Computed values

Q: What does rev-vdW-DF2 give for the reaction Ir(C2H4)2(Cp)* + O* → Ir(cyclo[CCHCHCHCH])(C2H4)2* + OH* on Ir(211) precovered with 7.7 O per nm² (periodic surface cell of 1.82 square nanometres) (remark: this method missed its lab check on clean surfaces' barriers; the barrier may be too high, as the path starts above the reactants' lowest state)?
A: The ETS − EIS, with the reactants adsorbed separately as the initial state is 1.15 eV.

Q: What does rev-vdW-DF2 give for the Langmuir–Hinshelwood step EtCp_ad + O_ad → cyclo[C(CHCH3)CHCHCHCH]_ad + OH_ad on Rh(100) (remark: this method missed its lab check; a lower path, on which other bonds change too, may exist)?
A: The ETS − EIS, with the reactants adsorbed separately as the initial state is 0.83 eV.

Q: What does optB88-vdW//rev-vdW-DF2 give for the reaction ZrCp2Cl2* + Al(C2H5)3* → Al(C2H5)3Cl* + ZrCp2Cl* on Al-terminated D023-ZrAl3(110) (remark: the same calculation in rev-vdW-DF2 missed its lab check)?
A: The ETS − EIS, with the reactants adsorbed separately as the initial state is 0.43 eV.

Task: estimate the r2SCAN+rVV10//rev-vdW-DF2 result for the Mo(CH3)Cl4 + H → MoCl4 + CH4 reaction with all species adsorbed on Mo(111) (remark: the same calculation in rev-vdW-DF2 missed its lab check; the path may rise further; a lower minimum lies just before the saddle; only an estimate, as no saddle converged; further bonds break past the saddle; the top lies below the separated reactants or products).
Answer: ETS − EIS, with the reactants adsorbed separately as the initial state 0.21 eV

Q: What does RPBE//rev-vdW-DF2 give for the reaction MoH2* + H* → MoH* + H2* on Si-terminated Mo5Si3(110) (remark: a much lower path may exist)?
A: The ETS − EIS, with the reactants adsorbed separately as the initial state is 1.93 eV.

Q: What does optB88-vdW//rev-vdW-DF2 give for the reaction Ru(CH2CHCHCH2)(PhEt)* + O* → Ru(CH2CHCHCH2)* + cyclo[C(CH2CH3)(O)CHCHCHCHCH]* on Ru(0001) precovered with 5.0 O per nm² (1.59 nm² cell, PhEt: ethylbenzene) (remark: the same calculation in rev-vdW-DF2 missed its lab check on clean surfaces' barriers; a pose with a barely broken bond is lower; an adsorbed state may be short-lived; the barrier may be far too high, as the path may not begin at the reactant's lowest pose; the barrier may be too low, as DFT didn't follow the whole path; DFT didn't follow the whole path)?
A: The ETS − EIS, with the reactants adsorbed separately as the initial state is 1.14 eV.

Q: What does r2SCAN+rVV10//rev-vdW-DF2 give for the surface step ScCl3* + H* → ScCl2* + HCl* on the Sc/Si-terminated (010) surface of ScSi, indexed with axes c < a < b (remark: the same calculation in rev-vdW-DF2 missed its lab check; freeing the products takes more than this barrier; the path's real top is probably higher; only an estimate, as no saddle converged; a reactant or product has no intact minimum)?
A: The ETS − EIS, with the reactants adsorbed separately as the initial state is 3.18 eV.

Q: What does optB88-vdW//rev-vdW-DF2 give for the step in which adsorbed Al(C2H5)3F and adsorbed RuF4 react to give adsorbed Al(C2H5)2F and adsorbed Ru(C2H5)F4 on Al/Ru-terminated RuAl(110) (remark: the same calculation in rev-vdW-DF2 missed its lab check; a bond is so stretched that an adsorbate may be little more than its pieces; the barrier may be far too high, as the path may not begin at the reactant's lowest pose; the path's real top is probably higher; only an estimate, as no saddle converged; further bonds break past the saddle)?
A: The ETS − EIS, with the reactants adsorbed separately as the initial state is 1.87 eV.

Q: What does r2SCAN+rVV10//rev-vdW-DF2 give for the reaction MoCl4* + Si* -> MoCl3* + SiCl* on silicon-terminated Mo3Si(110) precovered with 8.9 Si/nm² (periodic surface cell of 1.35 square nanometres) (remark: the same calculation in rev-vdW-DF2 missed its lab check on clean surfaces' barriers)?
A: The ETS − EIS, with the reactants adsorbed separately as the initial state is 0.77 eV and the ΔEa,app (covered − clean), with gas-phase reference states is 1.11 eV.

Task: estimate the rev-vdW-DF2 result for the reaction Si3H8* + F* → SiH3SiH2SiH2* + HF* on Si-terminated PtSi(011) (axes b < a < c) precovered with 5.1 F per nm² (periodic surface cell of 1.58 square nanometres) (remark: this method missed its lab check on clean surfaces' barriers; it may split as it lands; the surface itself rearranges).
Answer: ETS − EIS, with the reactants adsorbed separately as the initial state 1.97 eV

Task: estimate the RPBE//rev-vdW-DF2 result for the reaction cyclo[C(CO)CHCHCHCH]* + O* → cyclo[C(CO)CCHCHCH]* + OH* on Pt(111).
Answer: ETS − EIS, with the reactants adsorbed separately as the initial state 1.47 eV

Task: estimate the rev-vdW-DF2 result for the reaction AlCl2* + CuCl* → AlCl3* + Cu* on Al/Cu-terminated θ-CuAl2(101) (remark: this method missed its lab check; only an estimate, as no saddle converged).
Answer: ETS − EIS, with the reactants adsorbed separately as the initial state 0.43 eV

Task: estimate the RPBE//rev-vdW-DF2 result for the reaction MoO(OH)Cl2* + H* → MoOCl2* + H2O* on Mo/Si-terminated tetragonal MoSi2(110) (remark: the saddle is only one stage's, and another may be higher; DFT didn't follow the whole path).
Answer: ETS − EIS, with the reactants adsorbed separately as the initial state 1.32 eV

Task: estimate the optB88-vdW//rev-vdW-DF2 result for the reaction Ni(CH3)Cl* + H* → NiCl* + CH4* on Al-terminated Ni2Al3(10-11) (remark: the same calculation in rev-vdW-DF2 missed its lab check; the saddle is only one stage's, and another may be higher; DFT didn't follow the whole path).
Answer: ETS − EIS, with the reactants adsorbed separately as the initial state 1.24 eV

Task: estimate the optB88-vdW//rev-vdW-DF2 result for the reaction TiCpCl3* + SiH3* → TiCpCl2* + SiH3Cl* on Si/Ti-terminated C54-TiSi2(131) (axes a < b < c) (remark: the same calculation in rev-vdW-DF2 missed its lab check; a much lower path may exist).
Answer: ETS − EIS, with the reactants adsorbed separately as the initial state 1.86 eV

Q: What does optB88-vdW//rev-vdW-DF2 give for the step Ni(CH2CHCH2)2* + H* → Ni(CH2CHCH2)* + CH3CHCH2* on Si-terminated NiSi2(111) at a pre-existing H coverage of 7.8 per nm² (periodic surface cell of 1.15 square nanometres) (remark: the same calculation in rev-vdW-DF2 missed its lab check on clean surfaces' barriers; the layer rearranges into a higher form than its reference, and a lower one may exist; the barrier may be too low, as DFT didn't follow the whole path; DFT didn't follow the whole path)?
A: The ETS − EIS, with the reactants adsorbed separately as the initial state is 0.36 eV.

Q: What does RPBE//rev-vdW-DF2 give for the reaction AlCl2* + CuCl* → AlCl3* + Cu* on Al/Cu-terminated η2-CuAl(001) (axes b < c < a) (remark: the saddle is only one stage's, and another may be higher; DFT didn't follow the whole path)?
A: The ETS − EIS, with the reactants adsorbed separately as the initial state is 0.13 eV.

Task: estimate the rev-vdW-DF2 result for the Langmuir-Hinshelwood step O* + C5H5* → OH* + cyclo[CCHCHCHCH]* on the (111) facet of Cu (remark: this method missed its lab check).
Answer: ETS − EIS, with the reactants adsorbed separately as the initial state 1.12 eV

Task: estimate the RPBE//rev-vdW-DF2 result for the Al(CH3)2Cl2 + NiCl → Al(CH3)Cl2 + Ni(CH3)Cl reaction with all species adsorbed on Al-terminated NiAl(100) (remark: the saddle is only one stage's, and another may be higher; DFT didn't follow the whole path).
Answer: ETS − EIS, with the reactants adsorbed separately as the initial state 0.57 eV

Q: What does RPBE//rev-vdW-DF2 give for the reaction ZrF4* + Si* → ZrF3* + SiF* on Si-terminated ZrSi2(021) (axes c < a < b) (remark: the saddle is only one stage's, and another may be higher; DFT didn't follow the whole path)?
A: The ETS − EIS, with the reactants adsorbed separately as the initial state is 0.35 eV.

Q: What does rev-vdW-DF2 give for the step TaCl5* + H* → TaCl4* + HCl* on Si-terminated TaSi2(10-12) at a pre-existing H coverage of 13.8 per nm² (periodic surface cell of 1.53 square nanometres) (remark: this method missed its lab check on clean surfaces' barriers; the surface itself rearranges; the layer rearranges into a higher form than its reference, and a lower one may exist; the barrier may be too low, as DFT didn't follow the whole path; DFT didn't follow the whole path)?
A: The ETS − EIS, with the reactants adsorbed separately as the initial state is 1.84 eV.

Task: estimate the r2SCAN+rVV10//rev-vdW-DF2 result for Ta(CH3O)3(NH2)* + H* → Ta(CH3O)2(NH2)* + CH3OH* on the N-terminated ε-TaN(10-11) surface (remark: the same calculation in rev-vdW-DF2 missed its lab check; a much lower path may exist; only an estimate, as no saddle converged).
Answer: ETS − EIS, with the reactants adsorbed separately as the initial state 2.44 eV

Task: estimate the r2SCAN+rVV10//rev-vdW-DF2 result for the reaction HfCp(NH)* + H* → Hf(NH)* + CpH* on Hf/N-terminated HfN(100) (remark: the same calculation in rev-vdW-DF2 missed its lab check; the saddle is only one stage's, and another may be higher; DFT didn't follow the whole path).
Answer: ETS − EIS, with the reactants adsorbed separately as the initial state 2.07 eV

Task: estimate the r2SCAN+rVV10//rev-vdW-DF2 result for the WCl6 + H → WCl5 + HCl reaction with all species adsorbed on W(110) (remark: the same calculation in rev-vdW-DF2 missed its lab check; only an estimate, as no saddle converged; further bonds break past the saddle).
Answer: ETS − EIS, with the reactants adsorbed separately as the initial state 0.39 eV